First-principles data

Calculations on the (10-10) surface of SrCu4As2 in R-3m (3.6 Å film) with DFT-r2SCAN yield a work function of 3.80 eV. Calculations on a neutral Ga interstitial in InGaAl2N4 in Pmm2 (32-atom cell) with PBE+D3 yield a calculated widest gap near the Fermi level of 1.234 eV and a calculated gap between filled and empty levels of 0.000 eV. With DFT-PBEsol, we obtain for the Hg_Al defect (site 1 of 2) in Al2InScS6 in R3, No. 146 (substitution level 1/8) a calculated widest gap near the Fermi level of 1.786 eV and a calculated gap between filled and empty levels of 0.000 eV. Calculations on a neutral Nb vacancy (site 1 of 3) in Nb2S3Se in P-6m2 (36-atom cell) with PBE+D3(BJ) yield a mean outward shift of the defect site's first shell of neighbours of -0.090 Å and a largest shift of a host atom of 0.090 Å. With DFT-r2SCAN, we obtain for a (010) slab of Al2GaSb3 in Imm2, No. 44 (film thickness 13.1 Å) an ionization potential of 4.92 eV. Calculations on the Sb_i^0 defect in LiSb in P4/mmm, No. 123 (supercell size: 32 atoms) with DFT-PBEsol yield a density of states within about 0.4 eV of the Fermi level of 0.336 states/eV per atom. Calculations on the (10-10) surface of AuCuSb2 in P-3m1 (11.1 Å film) with DFT-PBEsol yield a mean distance to the nearest neighbour of 2.640 Å, a distance between the film's outermost nuclei of 9.648 Å and a shortest distance between two atoms of 2.597 Å. With MS2, we obtain for the (100) surface of PbGeSSe in Pmn21 (8.0 Å film) (remark: doubtful: it includes the strain energy of another functional's geometry) a surface energy of 0.21 J/m2. Calculations on B6N3AsP2 in P31m, No. 157 with revPBE yield a volume of 9.3 Å³/atom. Calculations on the V_Fe^0 defect in FeSbO4 in Cmmm, No. 65 (24-atom supercell, referenced to the pure elements) with optB88-vdW (remark: doubtful: it includes the strain energy of another functional's geometry) yield a formation energy of 4.73 eV. With DFT-r2SCAN, we obtain for Zn4Li4AsP3 in P-43m, No. 215 an electron effective mass of 0.30 m_e. Calculations on B substituting for P in WP in P-6m2 (1 in 18) with DFT-r2SCAN (remark: doubtful: it includes the strain energy of another functional's geometry) yield a substitution energy of 0.48 eV.